[ωB97M-V/SMD//B3LYP-D4 with no outer waters] [Bi(C2H7NO)(OH)(H2O)3]2+ (solvent: water), pentagonal pyramidal, singlet, ligand bound by 1 alcohol OH and 1 amine N, protonated at coordinated alcohol O; ligand, in any protonation state: ethanolamine: intrinsic atomic orbital charge on Bi = 1.75 e, intrinsic atomic orbital charge on the ethanolamine ligand = 0.41 e, mean intrinsic atomic orbital charge per water ligand = 0.12 e, intrinsic atomic orbital charge on the hydroxide ligand = -0.53 e, intrinsic atomic orbital charge on the most positive H = 0.434 e